First-principles data

formula, symmetry, system, method, mean nearest neighbour distances (Ti–B) [Å], mean nearest neighbour distances (V–B) [Å]
Ti0.75V2.25B4, #71, random solid solution, r²SCAN, 2.31, 2.29